DFT results

1. hydroxylated α-Al2O3(0001) (15.3 bridging OH/nm²), I atom (in HfI3; bonded to Hf; accepting 2 H bonds from O; one of 3 alike) of the adsorbed product of the step O-H* + HfI4 → O-HfI3* + HI, adsorbate coverage of 0.73 per nm²: PBEsol ΔSCF on r²SCAN+rVV10 geometries (remark: its lab check passed, but had no case like this; the product may have lower forms) core-level I 3d5/2 binding energy (from the vacuum level of the adsorbate-free surface, calibrated to one measured line) 623.33 eV